Calculated properties

Q: What does DD-r²SCAN give for a vacancy of O in monoclinic HfO2 (P21/c) (on the O site with 4 Hf neighbours at a mean 2.20 Å, net spin 1 μB at charge +1 and 0 μB at charge 0, in a metastable form at charge +1) (remark: such values missed their lab check)?
A: The relaxation energy (charge +1, from the geometry of charge 0) is 1.03 eV, the Huang Rhys factor (charge +1, from the geometry of charge 0) is 31, the effective phonon energy (charge +1, along the +1/0 configuration coordinate) is 27 meV, the relaxation energy (charge 0, from the geometry of charge +1) is 1.02 eV, the Huang Rhys factor (charge 0, from the geometry of charge +1) is 30 and the effective phonon energy (charge 0, along the +1/0 configuration coordinate) is 28 meV.

Q: What does DD-r²SCAN give for a Pd substitutional on Si (Pd_Si) in alpha-quartz SiO2 (P3221, no. 154) (net spin 1 μB at charge -1 and 0 μB at charge -2, in a metastable form at charge -1) (remark: a lower state was found; such values missed their lab check)?
A: The relaxation energy (charge -1, from the geometry of charge -2) is 1.26 eV, the Huang Rhys factor (charge -1, from the geometry of charge -2) is 50, the effective phonon energy (charge -1, along the -1/-2 configuration coordinate) is 19 meV, the relaxation energy (charge -2, from the geometry of charge -1) is 1.30 eV, the Huang Rhys factor (charge -2, from the geometry of charge -1) is 40 and the effective phonon energy (charge -2, along the -1/-2 configuration coordinate) is 26 meV.

Q: What does HISS give for a Re substitutional on Ga (Re_Ga) in wurtzite GaN (P63mc, no. 186) (net spin 1 μB at charge +3 and 2 μB at charge +2) (remark: such values missed their lab check)?
A: The relaxation energy (charge +3, from the geometry of charge +2) is 0.70 eV, the Huang Rhys factor (charge +3, from the geometry of charge +2) is 13, the effective phonon energy (charge +3, along the +3/+2 configuration coordinate) is 50 meV, the relaxation energy (charge +2, from the geometry of charge +3) is 0.71 eV, the Huang Rhys factor (charge +2, from the geometry of charge +3) is 13 and the effective phonon energy (charge +2, along the +3/+2 configuration coordinate) is 51 meV.

Q: What does DFT-HSE06 give for a defect pair of H in an interstitial position and a B substitutional on Si (H_i–B_Si) in β-Si3N4 (P63/m, no. 176) (net spin 0 μB at charge 0 and 1 μB at charge -1, in a metastable form at charge 0) (remark: a lower electronic state was found; one charge is never the lowest (negative U); such values missed their lab check)?
A: The relaxation energy (charge 0, from the geometry of charge -1) is 4.71 eV.